Formula, Symmetry, System, Functional, Remark, Result
a-Hf₂Si₂O₅N₂, -, "reaction Hf-O + H2 → Hf-H + H-O of one molecule with one Hf-O bond, at one 1.96 Å bond picked for a low transition state, with the attacked Hf bonded to 4 O and 2 N, and the leaving O to 1 Si and 1 Hf at an angle of 131° to the bond", r2SCAN+rVV10, this method missed its lab check on reaction energies; a learned potential made the glass; other bonds change too; the search is unsure in glasses with a metal; the attacked bond doesn't fully break, "energy of reaction from the separated gas molecule and glass, negative when energetically favored 0.81 eV"
O_i near the a-SiO₂/a-InGaZnO₄ interface, -, "site 5.7 Å into a-InGaZnO₄ as measured from interface 1, bonding partners 1 In + 1 O + 1 Zn and 2 Ga + 1 In + 1 Zn in charge states +2 and -2, respectively", TASK, one site in one model; a metastable level in HSE06; the glass itself may hold the carrier; not converged with the cell's size; an unsure charge correction; its depth differs with its charge; the same calculation in HSE06 missed its lab check, "E(+2/+1) − E_V, with E_V of amorphous InGaZnO₄ 0.26 eV"
WC (tungsten carbide), "P6̄m2, no. 187", "point defect Sb(W), element-rich limits at μ_i = μ_i(pure element) or where a vacancy formation energy reaches zero, other compounds neglected", RPBE on r2SCAN geometries, not checked against measurements, dissolution energy of Sb from bulk Sb (W-rich) 6.18 eV; dissolution energy of Sb from bulk Sb (C-rich) 5.78 eV
"SiO₂(101) (α-cristobalite, 4.9 single silanols/nm²)", -, "band of the bend of CH bonded to two C and Ru (mixed with the C-C stretch of CH bonded to two C and Ru; the highest in wavenumber of 3 such; 2 modes per cell) at the reacting site before the step O-Ru(EtCp)* + N2H4 → O-Ru(NHNH2)* + EtCpH (earlier: Ru(EtCp)(dmpd) binds at O-H and loses dmpd as Hdmpd; dmpd = 2,4-dimethylpentadienyl), 1.6 nm² surface cell", rev-vdW-DF2, not checked against measurements, IR intensity per cell from the dynamic dipole normal to the surface 1.1 km/mol
Ru (ruthenium), "Fm3̄m, no. 225", "stretched equally in all directions within (111), thickness unconstrained", r2SCAN, "run without spin, though a magnetic state lies lower at the highest stress", average in-plane true stress at 0.8% biaxial strain 5.77 GPa; average in-plane true stress at 2% biaxial strain 13.5 GPa
amorphous ternary oxide containing gallium and zinc in a mole ratio of 5 to 1, -, "Ga atom (neighbours O at 1.85, 1.86 and 1.88 Å; H at 1.55 Å; nearest metal Zn at 2.98 Å; 1.55 Å from the defect) at interstitial H (charge -1; as H on metal; nearest metals Ga at 1.5 Å, Zn at 2.0 Å, Ga at 3.0 Å, Ga at 3.3 Å and Ga at 3.3 Å)", HSE06 ΔSCF on r2SCAN geometries, "not checked against measurements; a learned potential made the glass; usually not the lowest form at this charge; includes a lasting rearrangement of the glass; without the cell's charged background, about 0.2 eV higher per unit of positive charge", Ga 2p core-level binding energy shift relative to the Ga average in the defect-free film -0.04 eV
bare Cu(100), -, "surface Cu atom (bonded to H and 8 Cu; level with the adsorbate-free surface's top heavy atom; one of 4 alike) beside the adsorbed product of the step NH3 → NH2* + H* (NH3 dissociates at a bond to H), coverage 0.99 per nm²", r2SCAN on r2SCAN+rVV10 geometries, the product may have lower forms, "Bader effective charge of copper in the ground state 0.05 e; Bader charge on Cu in the core-hole state, including the charge of the hole 0.52 e"
reaction Hf(NH2)CpCl* → Hf(HCl)Cp(NH)* on Hf/N-terminated HfN(100), -, -, RPBE//rev-vdW-DF2, "the path's real top is probably higher; probably too high; only an estimate, as no saddle converged; the top lies below the separated reactants or products", activation barrier relative to the adsorbed reactant 2.92 eV